At the MS-PBEl level, Nb3Ti3Hf2C4 (P3m1) shows a DOS near EF (about ±0.4 eV) of 0.658 states/eV per atom. According to PBEsol, a Ga dopant on a Ge site (Ga(Ge)) in dinickel germanide (Ni2Ge) (P63/mmc) (1 in every 12 substituted) has a ΔE_sub of -0.22 eV. At the vdW-DF2 level, the (010) surface of Sn2VBaF8 (P-1) (film thickness 11.0 Å) shows an E_vac − E_VBM of 2.89 eV. According to PBEsol, the (10-10) surface of Al2Ir (P-62m) (film thickness 6.1 Å) (remark: doubtful) has a DOS near EF (about ±0.2 eV) of 0.483 states/eV per atom. At the r2SCAN level, the (100) surface of CaBaGe (Pnma) (film thickness 12.7 Å) shows an average nearest-neighbour interatomic distance of 3.107 Å, a distance between the top and bottom atomic planes of the slab of 11.75 Å and a shortest interatomic distance of 2.874 Å. According to PBEsol, ordered Ga0.2Al0.8N (I4/m) has a frequency of the lowest Γ-point optical mode (negative values denote imaginary frequencies) of 238.1 cm^-1. At the PBEsol level, PbZr2O2 (I4/mmm) shows a compression modulus of 133 GPa. At the HSE06 level, Cd3ZnSe3Te (Pmm2) shows a calculated widest band gap in the vicinity of the Fermi level of 1.346 eV and a calculated E_gap (HOMO-LUMO) of 1.346 eV. At the r2SCAN level, a neutral Zr-on-V antisite in HfZrV4 (F-43m) (24-atom cell) shows an average displacement of first-nearest-neighbor atoms away from the defect site of 0.175 Å and a maximum change in position of a host atom of 0.193 Å. According to HSE06, the (010) surface of BiSnCuTe3 (P21/m) (film thickness 8.5 Å) (remark: doubtful: this k-mesh is coarse for a metal) has a CBM depth below vacuum of 3.73 eV. According to HSEsol+SOC, the (010) surface of hafnium oxide (HfO2) (Pbcn) (film thickness 11.4 Å) has an E_vac − E_VBM of 7.98 eV. According to HISS, a slab model of the (110) surface of In2Te (thickness of about 12 Å, with substitution of the outermost In by Ag) (remark: doubtful: this k-mesh is coarse for a metal) has an electron work function of 4.52 eV. According to LDA, the (11-20) surface of InSbSnS (R3m) (4.8 Å film) has a CBM depth below vacuum of 3.97 eV. According to HSE06, a Mg dopant on a Hf site (Mg(Hf)) in rock-salt hafnium nitride (Fm-3m) (1 in every 27 substituted) has a DOS near EF (about ±0.4 eV) of 0.222 states/eV per atom. At the HSE06 level, a neutral Ca vacancy defect (Vac(Ca)) (12-fold site) in IrCa4 (Pm-3m) (40-atom simulation cell) shows a DOS near EF (about ±0.4 eV) of 0.496 states/eV per atom. According to r2SCAN, a neutral O vacancy (site 3 of 4) in SnGe3O8 (P2/m) (48-atom cell) has an average displacement of first-nearest-neighbor atoms away from the defect site of -0.007 Å and a maximum change in position of a host atom of 0.180 Å. According to PET-MAD-S 1.6 (machine-learned potential), the (110) surface of Nb2Mg2O7 (C2/m) (film thickness 5.2 Å) has a surface energy of 0.86 J/m2. According to r²SCAN+D3(BJ), a freestanding sheet of Zr2HfSe2Te4 (Cm) (2-layer) has a DOS near EF (about ±0.2 eV) of 0.139 states/eV per atom. At the DD-RSH-CAM level, a Te dopant on an I site (Te(I)) in AlICl6 (P21) (1 in every 6 substituted) shows a calculated widest band gap in the vicinity of the Fermi level of 3.616 eV, a calculated E_gap (HOMO-LUMO) of 3.616 eV, a net spin magnetization integrated over the cell of 1 μ_B and a largest single-site spin moment (m_max) of 0.649 μ_B. According to PBEsol, Li2CsSb (Pmmn) has a Debye temperature derived from elastic moduli of 178.2 K. According to r²SCAN+rVV10, the (11-20) surface of Al4P2AsSb (P3m1) (10.0 Å film) has an E_vac − E_VBM of 5.20 eV. According to PBEsol, neutral interstitial O (O(i)) in Ga2Zn3Sr (P6/mmm) (relative to the pure elements, supercell of 36 atoms) has a defect formation enthalpy ΔHf of -2.77 eV. According to r²SCAN+SOC, a Pb dopant on a Sn site (Pb(Sn)) in Sn2CuNi (P-3m1) (1 in every 18 substituted) has a DOS near EF (about ±0.4 eV) of 0.398 states/eV per atom. At the HSE06 level, the (10-10) surface of Co5W (P-62m) (film thickness 7.5 Å) (remark: doubtful) shows an electron work function of 4.75 eV.